First-principles data

Q: What does HSE06 hybrid DFT give for In3Pd2 [P-3m1] (uniaxial [0001] strain of +2.4%)?
A: The theoretical band gap is 0.0 eV.